DFT results

SrPtAs (No. 194) by r2SCAN → formation enthalpy -1.16 eV atom⁻¹
lanthanum copper oxytelluride (LaCuOTe) (No. 129) by SevenNet-l3i5 (machine-learned potential) → formation enthalpy -1.91 eV atom⁻¹